Simulation summary

We ran HISS on O replacing a dangling-bond N atom whose three back-bonds go to Ga, near the Si$_{3}$N$_{4}$/GaN interface on the polar faces of GaN (d = 1.1 Å into GaN, interface 2: N-polar GaN(000-1)/Si$_{3}$N$_{4}$) (remark: one site in one model; not checked against measurements) and found that its passivation energy with atoms taken from or released to O$_{2}$ and N$_{2}$ molecules, E$_{F}$ at mid-gap of GaN (negative exothermic) is -4.37 eV.